| compound | symmetry | functional | near-Fermi-level density of states (DOS, window half-width ≈ 0.2 eV) [states/eV per atom] |
|---|---|---|---|
| MoRu8 | I4/mmm | PBEsol | 1.073 |